Calculated properties

amorphous InGaZnO4 of low density (5.53 g/cm³), O atom (neighbours Ga at 1.83 Å (which has 4 O), Zn at 2.00 Å (5 O), In at 2.12 Å (4 O); 2.41 Å from the defect) at an O vacancy holding one H (charge 0; as H on metal; the missing O was bonded to 1 In and 2 Ga; nearest metals Ga at 1.7 Å, In at 2.3 Å, Ga at 2.5 Å, Ga at 3.5 Å and Zn at 3.6 Å) / r2SCAN (remark: a learned potential made the glass; it may ionize in a larger cell; this form is never the stable one in HSE06) / l = 0 component of the spin population in the atom's PAW augmentation sphere 0.006 electrons / p contribution to the atom's net spin in its projector augmented-wave (PAW) sphere 0.050 electrons